Simulation summary

2H-AlN, S atom occupying a N lattice site (S_N), charge 0, spin 1/2, about Cs symmetry, nucleus: Al with 3 N at 1.88 to 1.89 Å and 1 S at 2.31 Å, with the most spin; r²SCAN on HSE06 geometries (remark: the isotropic part lacks core polarization); a_iso(²⁷Al) 225 MHz; axial part b of the aluminum-27 hyperfine interaction (A∥ = A_iso + 2b) 27.9 MHz
α-Al2O3, vanadium atom occupying an Al lattice site, charge -1, spin 3/2, about C3 symmetry, nucleus: Al with 6 O at 1.84 to 2.01 Å, 2.78 Å from the atom with the most spin, mean of 3 alike; DD-PBE0 on HSE06 geometries (remark: the isotropic part lacks core polarization); a_iso(²⁷Al) 1.01 MHz; axial part b of the aluminum-27 hyperfine interaction (A∥ = A_iso + 2b) 0.83 MHz